Compound & System & Functional & Remark & Base-10 logarithm of the reaction probability per incident gas molecule at 300 °C, if not blocked by the layer \\
\hline
reaction Ru(EtCp)(dmpd)* → Ru(dmpd)* + (EtCp)* on Ru(0001) precovered with 5.0 H per nm² & 1.59 nm² cell, dmpd: 2,4-dimethylpentadienyl & harmonic transition-state theory on r2SCAN+rVV10//rev-vdW-DF2 & the same calculation in rev-vdW-DF2 missed its lab check on clean surfaces' barriers; the search may have missed a lower arrangement of the layer; any barrier to entering the layer is left out; DFT didn't follow the whole path; the saddle is mainly another motion than the bond's breaking; may be too fast, as any rise to the separated fragments isn't counted & 0.0 \\
elementary step N2H4* → NH2NH* + H* on CH2CHCH2-covered Rh(111) with 2.0 preadsorbed CH2CHCH2 per nm² & 1.01 nm² of surface per periodic cell & harmonic transition-state theory on RPBE//rev-vdW-DF2 & any barrier to entering the layer is left out & -7.9 \\
elementary step MoO2Br2* → MoOBr2* + O* on H-covered Mo(110) with 10.7 preadsorbed H atoms per nm² & 1.12 nm² of surface per periodic cell & harmonic transition-state theory on RPBE//rev-vdW-DF2 & the layer rearranges into a higher form than its reference, and a lower one may exist; may be too fast, as any rise to the separated fragments isn't counted & 0.0 \\